Calculated properties

compound & system & method & remark & result \\
\hline
SiOCH model surface of methylated a-SiO$_2$ (2.8 Si-CH$_3$/nm², 1.4 OH/nm²) & aniline adsorbed, 1.45 nm² surface unit cell, gas-phase pressure of 10 Pa & transition-state theory on rev-vdW-DF2//r2SCAN+rVV10 & not checked against measurements; one patch of a glass that a learned potential made; the slab may have a lower form & log10 of the equilibrium fractional coverage by the intact molecule, ignoring reactions (250 °C) -5.5 \\
bare Ru(0001) surface & RuO4 adsorbed on a full inhibitor layer of 3-hexyne (bound by hexyne → C6H9* + ½ H2; 3.2 per nm²), less one molecule per cell,, 1.57 nm² surface unit cell, gas-phase pressure of 10 Pa & transition-state theory on r2SCAN+rVV10 & not checked against measurements; with estimated vibrations & log10 of the equilibrium fractional coverage by the intact molecule, ignoring reactions (250 °C) 0.0 \\
amorphous Al$_2$O$_3$ surface with an OH density of 7.2 nm⁻² & tricarbonyl(cycloheptatriene)molybdenum adsorbed on a full inhibitor layer of butylphosphonic acid (bound by BuPO3H2 + OH* → PC4H10O3* + H2O; 5.4 per nm²), 1.11 nm² surface unit cell, gas-phase pressure of 10 Pa & transition-state theory on HSE06-D3(BJ)//r2SCAN+rVV10 & not checked against measurements; one patch of a glass that a learned potential made; the reference layer relaxed to a lower form; the slab has a lower form; with estimated vibrations & log10 of the equilibrium fractional coverage by the intact molecule, ignoring reactions (250 °C) -8.0 \\
bare W(110) surface & tetrakis(dimethylamido)hafnium adsorbed on a full inhibitor layer of HCOOH (bound by HCOOH → CHO2* + ½ H2; 7.4 per nm²), less one molecule per cell,, 1.48 nm² surface unit cell, gas-phase pressure of 10 Pa & transition-state theory on r2SCAN+rVV10 & not checked against measurements; a better pose may have been missed; with estimated vibrations & log10 of the equilibrium fractional coverage by the intact molecule, ignoring reactions (250 °C) -7.0 \\
bare Pt(111) surface & tricarbonyl(trimethylenemethane)ruthenium adsorbed on a full inhibitor layer of (dimethylamino)trimethylsilane (bound by SiMe3(NMe2) → SiC5H14N* + ½ H2; 1.8 per nm²), 1.67 nm² surface unit cell, gas-phase pressure of 10 Pa & transition-state theory on rev-vdW-DF2//r2SCAN+rVV10 & not checked against measurements; it binds more strongly between the inhibitors; rates may be too high at low temperature; with estimated vibrations & log10 of the equilibrium fractional coverage by the intact molecule, ignoring reactions (250 °C) -10.3 \\
bare Cu(111) surface & tricarbonyl(2,3-dimethylbutadiene)ruthenium adsorbed on a full inhibitor layer of 3-hexyne (bound by hexyne → C6H9* + ½ H2; 2.7 per nm²), 1.48 nm² surface unit cell, gas-phase pressure of 10 Pa & transition-state theory on rev-vdW-DF2//r2SCAN+rVV10 & not checked against measurements; with estimated vibrations & log10 of the equilibrium fractional coverage by the intact molecule, ignoring reactions (250 °C) -10.4 \\
bare Mo(110) surface & MoCl5 adsorbed on a full inhibitor layer of aniline (bound by aniline → C6H6N* + ½ H2; 2.6 per nm²), 1.54 nm² surface unit cell, gas-phase pressure of 10 Pa & transition-state theory on rev-vdW-DF2//r2SCAN+rVV10 & not checked against measurements; each molecule is taken to wait as the bound ion; the adsorbed precursor is ionized, so this holds only at about one per cell; with estimated vibrations & log10 of the equilibrium fractional coverage by the intact molecule, ignoring reactions (400 °C) -0.3 \\
amorphous HfO$_2$ surface with an OH density of 6.7 nm⁻² & (cyclopentadienyl)tris(dimethylamido)hafnium adsorbed on a full inhibitor layer of acetylacetone (enol) (bound by Hacac + OH* → C5H7O2* + H2O; 3.3 per nm²), less one molecule per cell,, 1.19 nm² surface unit cell, gas-phase pressure of 10 Pa & transition-state theory on optB88-vdW//r2SCAN+rVV10 & not checked against measurements; one patch of a glass that a learned potential made; with estimated vibrations & log10 of the equilibrium fractional coverage by the intact molecule, ignoring reactions (250 °C) -6.7 \\
amorphous MoO$_3$ with an OH density of 4.1 nm⁻², as a model of native Mo oxide & bis(acetylacetonato)dioxomolybdenum adsorbed, 1.46 nm² surface unit cell, gas-phase pressure of 10 Pa & transition-state theory on HSE06-D3(BJ)//r2SCAN+rVV10 & not checked against measurements; one patch of a glass that a learned potential made & log10 of the equilibrium fractional coverage by the intact molecule, ignoring reactions (250 °C) -0.2 \\
amorphous TiO$_2$ surface with an OH density of 4.1 nm⁻² & MoO2Cl2 adsorbed on a full inhibitor layer of acetylacetone (enol) (bound by Hacac + OH* → C5H7O2* + H2O; 2.0 per nm²), less one molecule per cell,, 1.46 nm² surface unit cell, gas-phase pressure of 10 Pa & transition-state theory on HSE06-D3(BJ)//r2SCAN+rVV10 & not checked against measurements; a better pose may have been missed; one patch of a glass that a learned potential made; with estimated vibrations & log10 of the equilibrium fractional coverage by the intact molecule, ignoring reactions (400 °C) -4.0 \\
amorphous Si$_3$N$_4$ film surface with NH$_2$ and NH site densities of 4.3 and 4.3 nm⁻², respectively & (cyclopentadienyl)tris(dimethylamido)hafnium adsorbed on a full inhibitor layer of benzotriazole (bound by benzotriazole + NH2* → C6H4N3* + NH3; 3.4 per nm²), less one molecule per cell,, 1.16 nm² surface unit cell, gas-phase pressure of 10 Pa & transition-state theory on HSE06-D3(BJ)//r2SCAN+rVV10 & not checked against measurements; one patch of a glass that a learned potential made; the slab has a lower form; with estimated vibrations & log10 of the equilibrium fractional coverage by the intact molecule, ignoring reactions (250 °C) -6.4 \\
bare TiN(100) surface & MoCl5 adsorbed on a full inhibitor layer of pivalic acid (bound by tBuCOOH → C5H9O2* + ½ H2; 3.9 per nm²), less one molecule per cell,, 1.78 nm² surface unit cell, gas-phase pressure of 10 Pa & transition-state theory on optB88-vdW//r2SCAN+rVV10 & not checked against measurements; each molecule is taken to wait as the bound ion; the adsorbed precursor is ionized, so this holds only at about one per cell; with estimated vibrations & log10 of the equilibrium fractional coverage by the intact molecule, ignoring reactions (400 °C) -2.3 \\